[r2SCAN] TiTaNb2N4 (No. 156), Ta-site Sb (SbTa), 1 in 4 (remark: doubtful): substitution energy E_sub = 6.7 eV
[PBE] FeCoNi (P3m1), (11-20) surface, 3.8 Å film: total magnetic moment per atom = 1.8 μ_B/atom
[r2SCAN] AgCu2Sn (P21/m), (010) surface, 8.7 Å film: E_vac − EF = 4.6 eV
[rev-vdW-DF2] CoFe, (110)-cut slab, about 8 Å thick: calculated VBM–CBM gap = 0.0 eV
[r2SCAN] WSSe (No. 160), two-dimensional crystal, 1 layer (remark: doubtful): ionisation energy = 6.0 eV
[PBE] Ru3Rh2NiAl6 (No. 12), neutral Al-on-Ru antisite defect (AlRu) (8-fold site), 24-atom cell, from the pure elements: ΔEf = 1.5 eV
[MACE-MPA-0 (machine-learned potential)] W2Mo (No. 69): cell volume per atom = 16 Å3/atom
[revTPSS] Ti2CuAl (Cmmm), neutral Ti-on-Al antisite, 32-atom cell, from the pure elements (remark: doubtful: it includes the strain energy of another functional's geometry): ΔEf = 1.2 eV
[PBE] BiSbSe2Te (No. 160), two-dimensional crystal, 2 layers: EA = 4.7 eV
[PBEsol] NiAgCu2 (No. 119), (100)-oriented surface, 3.7 Å film: surface energy σ = 1.6 J/m2
[LDA] ordered Cd0.5Zn0.5O (No. 25), neutral missing Zn atom (VZn), under +1% of biaxial strain in the (100) plane (on the ordered crystal's own axes), 32-atom cell (remark: doubtful: the moment doesn't fit the electron count, so bands are partly filled on this k-mesh): total magnetic moment per cell = 1.724 Bohr magnetons, largest single-site spin moment (m_max) = 0.238 Bohr magnetons
[r2SCAN] fluorite-type LuH2, Lu-site Ti (TiLu), 1 in 8: mean density of states in a window of roughly ±0.4 eV centred on EF = 0.199 states/eV per atom